At the r2SCAN+SOC level, AgScSnSe3 (space group Cmcm) shows a spin splitting of the valence band of 0.00 meV, a linear-in-k valence-band spin-splitting parameter of 0.00 eV Å, a spin-splitting energy ΔE (CB) of 0.00 meV and a conduction-band spin-splitting coefficient α of 0.00 eV Å.
According to r2SCAN+SOC, Al2S3 (space group Cmc2_1) has a spin splitting of the valence band of 0.00 meV and a spin-splitting energy ΔE (CB) of 0.00 meV.
According to r2SCAN+SOC, C12H12CdN12 (space group P-1) has a spin splitting of the valence band of 0.00 meV, a linear-in-k valence-band spin-splitting parameter of 0.00 eV Å, a spin-splitting energy ΔE (CB) of 0.00 meV and a conduction-band spin-splitting coefficient α of 0.00 eV Å.
At the r2SCAN+SOC level, AgAl2Te3Br (space group Cm) shows a spin splitting of the valence band of 26 meV, a linear-in-k valence-band spin-splitting parameter of 0.62 eV Å, a spin-splitting energy ΔE (CB) of 10 meV and a conduction-band spin-splitting coefficient α of 0.32 eV Å.
At the r2SCAN+SOC level, C6H6ClNO2 (space group P2_1/m) shows a spin splitting of the valence band of 0.00 meV, a linear-in-k valence-band spin-splitting parameter of 0.00 eV Å, a spin-splitting energy ΔE (CB) of 0.00 meV and a conduction-band spin-splitting coefficient α of 0.00 eV Å.
At the r2SCAN+SOC level, LaTa7O19 (space group P-6c2) shows a spin splitting of the valence band of 0.00 meV and a spin-splitting energy ΔE (CB) of 160 meV.
According to r2SCAN+SOC, RbCd(NO2)3 (space group R3) has a spin splitting of the valence band of 0.00 meV, a linear-in-k valence-band spin-splitting parameter of 0.08 eV Å and a spin-splitting energy ΔE (CB) of 1 meV.
At the r2SCAN+SOC level, C26H6F10N2 (space group P-1) shows a spin splitting of the valence band of 0.00 meV, a linear-in-k valence-band spin-splitting parameter of 0.00 eV Å, a spin-splitting energy ΔE (CB) of 0.00 meV and a conduction-band spin-splitting coefficient α of 0.00 eV Å.